Computed values

When MnTiSr2O6 (P4/mmm, No. 123) is calculated with PBE+U (remark: not the ground state), the largest on-site spin moment is 3.018 μ_B.
When HfVSe4 (Pc) (+1.5% biaxial strain in the (001) plane) is calculated with PBEsol, the magnetic moment is 0.2 μB per atom.
When a 2D sheet of InBiSe3 (+1.5% biaxial strain in its plane) is calculated with HSE06, the theoretical VBM–CBM gap is 1.7 eV.
When InNaO2 (P4mm, No. 99) is calculated with PBEsol (remark: doubtful), the DOS within ~0.2 eV of E_F is 0.135 states/eV per atom.
We ran PBEsol on NiCo2Fe (P4/mmm, No. 123) (remark: without LO-TO splitting) and found that its ω_max(Γ) is 289 1/cm.
When Nb4Li2O11 (C2/m, No. 12) is calculated with PBE+D3(BJ) (remark: doubtful), the electron band mass is 1.34 m_0.
When body-centered cubic Ta is calculated with BLYP, the DOS within ~0.2 eV of E_F is 1.434 states/eV per atom and the avg. Fermi velocity v_F is 5.698 10⁵ m/s.
When Hf2V2WMo (C2/m) is calculated with PBE, the frequency of the lowest Γ-point optical mode (negative values denote imaginary frequencies) is 122.4 1/cm.
We ran PBE+D3(BJ) on Al4Te2SeS (P3m1, No. 156) (+2% uniaxial strain along [1-100]) and found that its theoretical VBM–CBM gap is 0.8 eV.
We ran PET-MAD-S 1.6 (machine-learned potential) on HgAgAsS3 (Cc, No. 9) (-4.5% biaxial strain in the (001) plane) and found that its strain energy is 18.97 meV per atom and its mean in-plane stress σ_∥ (positive = tensile) is -2.897 GPa.
When V3Se4 (C2/m, No. 12) is calculated with PBEsol, the shortest center-to-vertex distance in the V coordination polyhedron is 2.417 Å and the longest center-to-vertex distance in the V coordination polyhedron is 2.796 Å.
We ran optB86b-vdW on SnTiCa2O6 (Pmm2, No. 25) and found that its cell volume per atom is 13 Å3/atom.